Calculated properties

Calculations on the band of the antisymmetric N-C stretch of CH3 bonded to N (mixed with the rock of CH3 bonded to N; the lower in wavenumber of 2 such; 3 modes per cell) at the reacting site after the step Hf(NMe2)4 → Hf(NMe2)3* + NMe2* on bare GaN(10-10) surface (lateral cell size 1.0 nm²) with rev-vdW-DF2 (remark: not checked against measurements; the product may have lower forms) yield an infrared intensity I⊥ (per cell, field perpendicular to the surface plane) of 0.1 km/mol. With r2SCAN+rVV10, we obtain for the etch step (*N)3SiF + CH3F(g) → (*N)2SiF2 + *N(CH3) (CH3F breaking the Si-N back bond) on amorphous Si3N4 with F and NH surface densities of 4.3 and 4.3 nm⁻², respectively (1.16 nm² slab cell, reaction at the Si with starting bonds of 1.58 Å to F and 1.73, 1.77 and 1.80 Å to N, of which the 1.80 Å one is cleaved) (remark: one patch of a glass that a learned potential made; one site of one small amorphous model; the surface is metastable, as it has a lower form) a calculated gap between the highest occupied and lowest unoccupied levels of the thin slab before reaction, including surface states of 4.04 eV. With PBEsol on HSE06 geometries, we obtain for B on C's site next to P on Si's site in 4H-SiC [P63mc] (4H polytype, charge +1, spin 1/2, on the quasi-cubic site of C and the quasi-cubic site of Si, about C1 symmetry, nucleus: Si with 4 C at 1.88 to 1.91 Å, 4.78 Å from the atom with the most spin, mean of 2 alike) a Voronoi atomic spin population ρ of 0.012 electrons. With HSE06//r2SCAN+rVV10, we obtain for a single Pt adatom on Si(111), with one F on each top Si atom (remark: the same calculation in r2SCAN+rVV10 missed its lab check on barriers; the adatom is metastable, as it's lower once it enters or rearranges the surface; it lies within the top layers, so is no ordinary adatom; the saddle lies beneath the surface; an idealized termination) an adatom migration barrier for hopping in the most favorable direction of 0.536 eV. Calculations on SiH3SiH2* on Ni/Si-terminated NiSi(111) bearing 1.9 pre-adsorbed N,N′-dimethylacetamidinate (Me-amd) ligands per nm² (1.54 nm² cell, Me-amd: N,N'-dimethylacetamidinate) with rev-vdW-DF2 (remark: this method missed its lab check on clean surfaces; the layer rearranges into a higher form than its reference, and a lower one may exist; the search may have missed a lower arrangement of the layer) yield a reaction energy of formation from gaseous SiH4 and gaseous H2 of -0.93 eV. Calculations on AlF3/Pt(111) with r2SCAN+rVV10//rev-vdW-DF2 (remark: the same calculation in rev-vdW-DF2 missed its lab check) yield an energy of adsorption (negative = exothermic) of -1.37 eV and a formation energy referenced to solid Al and gas-phase HF and H2 of -5.16 eV. With a mean-field microkinetic model on rev-vdW-DF2 (worse than guessing on published processes), we obtain for thermal ALD of Cu on Cu(111) from [Cu(iPr-amd)]2, then HI, then H2 (doses: 10 Pa for 2 s then 100 Pa for 10 s then 100 Pa for 10 s, with 5 s purges, iPr-amd: N,N'-diisopropylacetamidinate) (remark: this model missed its lab check; the precursor already loosens a ligand as it lands; the model has no sink for the precursor's carbon, so any that stays limits growth; unlimited, CVD-like growth from an endless supply of gas) a net Cu growth per cycle at 100 °C of 41 atoms/nm², a net Cu growth per cycle at 200 °C of 250 atoms/nm² and a net Cu growth per cycle at 300 °C of 4300 atoms/nm². With DFT-PBEsol, we obtain for the band of the rock of CH2 bonded to two Mo and O (mixed with the twist of CH2 bonded to two Mo and O; one mode per cell) at the reacting site after the step OMe* → H2C=O* + H* (earlier: OMe is adsorbed alone) on bare Mo(110) (1.1 nm² cell) (remark: such values missed their lab check in r2SCAN+rVV10; the product may have lower forms) an ω_harm of 576 cm⁻¹. Calculations on beryllium diffusing by the vacancy mechanism in niobium nitride [P-6m2] (occupying the N lattice site, associated with a missing N atom) with DFT-r2SCAN (remark: not checked against measurements; activation energies built on it missed their lab check) yield an activation energy for migration within the (001) plane of 3.31 eV, an upper bound on the 3D migration barrier of 5.73 eV and a maximum saddle-point energy of the dopant-moving jumps, with the lowest dopant–vacancy pair as zero of 0.61 eV. Calculations on the (11-20) surface of MoP [P-6m2] (WC-type structure, 16.2 Å slab, relaxed in the 1×1 cell, cut between atomic planes 1.62 Å apart, with Mo and P outermost on both sides, for the Mo atom 1.77 Å below the outermost atom) with DFT-r2SCAN (remark: r2SCAN probably overstates the clean faces' magnetism; may depend on the slab's thickness) yield an outward relaxation relative to the bulk-terminated position of -0.01 Å, a displacement parallel to the surface from the ideal bulk site of 0.01 Å, a net Bader charge of 0.80 e, a minimum Mo-P distance of 2.434 Å and a magnetic moment on the atom of 0.10 μB. With HSE06 on r2SCAN geometries, we obtain for an O atom (bonded to 1 In and 3 Zn; 3.08 Å from the defect) at an O vacancy (charge +2; the missing O was bonded to 1 In and 3 Zn; nearest metals Zn at 2.4 Å, In at 2.4 Å, Zn at 2.5 Å, Zn at 2.7 Å and Zn at 2.9 Å) in amorphous In-Zn-O with In:Zn = 1:3 (remark: such values missed their lab check; a learned potential made the glass) a ¹⁷O C_Q of 2.46 MHz. With r2SCAN+rVV10, we obtain for the reaction O-H* + GaMe3 → O-GaMe2* + CH4 (first ligand exchange) on hydroxylated m-HfO2(-111) (2.3 terminal OH nm⁻², 2.3 bridging OH nm⁻²) (periodic cell with a 1.31 nm² cross section) (remark: not checked against measurements; other bonds change too) a ΔE_rxn (separated reactants → separated products) of -1.16 eV, a net energy change for adsorption plus surface reaction, starting from separated reactants and excluding product desorption of -1.49 eV and a ΔE for desorption of the volatile product of 0.33 eV. With DFT-r2SCAN, we obtain for an O atom (bonded to 3 Ga; 1.82 Å from the defect) at an O vacancy holding one H (charge +1; as H on metal; the missing O was bonded to 3 Ga; nearest metals Ga at 1.8 Å, Ga at 2.0 Å, Ga at 2.1 Å, Ga at 3.1 Å and Ga at 3.6 Å) in amorphous In-Ga-O with In:Ga = 1:5 (remark: such values missed their lab check; a learned potential made the glass) a ¹⁷O C_Q of 5.79 MHz and an EFG tensor asymmetry of 0.45. Calculations on a defect pair of a copper interstitial and substitutional gallium on the aluminum site in α-alumina (charge 0, spin 1/2, about C3 symmetry, nucleus: Al with 6 O at 1.87 to 1.95 Å and 1 Cu at 2.28 Å, 4.37 Å from the atom with the most spin) with DFT-HSE06 (remark: this charge is never the stable one; the isotropic part lacks core polarization) yield a ²⁷Al isotropic hyperfine coupling constant of 4.88 MHz and a ²⁷Al anisotropic hyperfine constant b (A∥ = a + 2b) of 0.75 MHz. Calculations on an O atom (neighbours Ga at 1.84 Å (which has 4 O), Ga at 1.88 Å (3 O), Zn at 1.94 Å (4 O); 2.94 Å from the defect) at an O vacancy (charge 0; the missing O was bonded to 3 Ga; nearest metals Ga at 1.4 Å, Ga at 1.9 Å, Ga at 2.7 Å, Zn at 3.2 Å and Ga at 3.5 Å) in amorphous Ga-Zn-O with Ga:Zn = 2:1 (broadened by 1 eV, energy scale aligned to the experimental peak of ZnO) with LAK with a full core hole on r2SCAN geometries (remark: such values missed their lab check; a learned potential made the glass) yield an E_onset (O K-edge, σ = 0.25 Mb) of 532.37 eV, a centroid energy of the O K-edge absorption spectrum between 528 and 548 eV of 538.90 eV, an energy of the 1st of 2 peaks in the oxygen K-edge X-ray absorption spectrum of 537.4 eV and an O K-edge absorption peak energy (2nd of 2 peaks) of 545.4 eV. Calculations on I loss from adsorbed AlI3 to give AlI2* and I* on Al/Sc-terminated Al3Sc(111) with 16.4 atoms/nm² of predeposited Al (simulation cell of 1.16 nm² in the surface plane) with rev-vdW-DF2 (remark: this method missed its lab check on clean surfaces' barriers; the surface itself rearranges; the layer rearranges into a lower form than its reference; an adsorbed state may be short-lived; counts from the reactant's rearranged layer) yield an energy barrier for the surface reaction from the adsorbed initial state of 0.04 eV. Calculations on a C atom (in C4H10GaO3; bonded to 2 H, C and Ga; one of 2 alike) of the adsorbed product of the step O-GaEt2* + O3 → O-GaEt(CH2CH2-OOOH)* (earlier: GaEt3 binds at O-H and loses Et as C2H6) on low-cristobalite SiO2 (101) facet terminated by single silanols at 4.9/nm² (at a coverage of 0.61/nm²) with r2SCAN ΔSCF on r2SCAN+rVV10 geometries (remark: its lab check passed, but had no case like this; the product may have lower forms) yield a binding energy Eb of the carbon 1s level with respect to the vacuum level of the surface without adsorbates (calibrated to one measured line) of 289.39 eV. With optB86b-vdW on r2SCAN geometries, we obtain for tantalum diffusing by the vacancy mechanism in niobium trialuminide [I4/mmm] (occupying the Al lattice site, associated with a missing Al atom) (remark: not checked against measurements) a solute–vacancy binding energy (positive = attractive) of 0.40 eV. Calculations on the reaction Si-H + H2S → Si-SH + H2 of one molecule with one Si-H bond in hydrogenated amorphous silicon, with 10% H (modelled as H12Si108) (at one 1.49 Å bond picked for a low transition state, with the attacked Si bonded to 1 H and 3 Si, and the leaving H to 1 Si) with rev-vdW-DF2 on r2SCAN+rVV10 geometries (remark: barely checked against measurements; a learned potential made the glass; other bonds change too; some cells of the glass have a lower form; probably about 0.2 eV too low, to judge by coupled cluster on molecules) yield a relative TS energy ΔETS (w.r.t. the gas-phase reactant and guest-free glass) of 1.00 eV. With rev-vdW-DF2, we obtain for formation of cyclo[CH2CH2CH2CHCH]* and H* from cyclo[CH2CH2CH2CH2CH]* on the Rh(100) facet (remark: this method missed its lab check) an energy barrier for the surface reaction from the adsorbed initial state of 0.19 eV. Calculations on Zn_6 on clean NiAl(110) (lowest-energy 2D structure, lying flat) with r2SCAN+rVV10 yield a shortest Zn-Zn distance in the cluster of 2.45 Å, a shortest distance to a surface Ni atom of 2.34 Å, a cluster net charge from Bader analysis of -0.25 e, a net Hirshfeld spin moment of the cluster of 0.0 μB and an E_adh, frozen free-cluster reference (positive = bound) of 8.82 eV. Calculations on a defect pair of a hydrogen interstitial and substitutional germanium on the aluminum site in wurtzite aluminum nitride [P6_3mc] (charge +1, spin 1/2, about Cs symmetry, nucleus: Ge with 4 N at 1.87 Å, part of the defect, 2.52 Å from the atom with the most spin) with DD-PBE0 on HSE06 geometries (remark: this charge is never the stable one) yield a ⁷³Ge quadrupolar coupling constant of -3.60 MHz and a Voronoi atomic spin population ρ of 0.001 electrons. With BEEF-vdW on rev-vdW-DF2 geometries, we obtain for an ordered monolayer of the phosphonic acid C8H19O3P (R-PO(OH)2 → RPO3H* + H*, R = octyl, H* on a surface anion) on bare monoclinic ZrO2(001) (3.73 molecules per nm², 1 per cell) (remark: this kind of calculation missed its lab check; such changes were mostly too negative; the surface may rebuild to a lower form) a work function shift ΔΦ on coating (vacuum-level step, excluding band bending) of -1.07 eV. With HSE06 on r2SCAN geometries, we obtain for an O atom (neighbours Ga at 1.84 Å (which has 4 O), Zn at 1.93 Å (4 O), Zn at 1.96 Å (4 O); 3.05 Å from the defect) at an O vacancy holding one H (charge +1; as H on metal; the missing O was bonded to 4 Zn; nearest metals Zn at 1.9 Å, Zn at 2.0 Å, Zn at 2.0 Å, Zn at 2.4 Å and Zn at 3.1 Å) in amorphous Ga-Zn-O with Ga:Zn = 1:5 (remark: such values missed their lab check; a learned potential made the glass) a ¹⁷O C_Q of 5.38 MHz and an EFG tensor asymmetry of 0.11.